Calculated properties

crystal; symmetry; functional; result
cubic MgTe; Fm-3m; r2SCAN+rVV10; "mean Bader basin volume (Mg) 6.8 Å³; mean Bader basin volume (Te) 45.2 Å³"
Rb4IrO5; I4; r2SCAN meta-GGA; magnetic moment 0.00 μB/atom
orthorhombic RbTl2CdCl5; Immm; HSE06 hybrid DFT; theoretical band gap 4.05 eV
orthorhombic KHg2(SO3)Cl3; Cmc2_1; HSE06 hybrid DFT; "theoretical least direct gap 4.11 eV; theoretical band gap with spin-orbit coupling 3.92 eV; theoretical least direct gap with spin-orbit coupling 4.12 eV"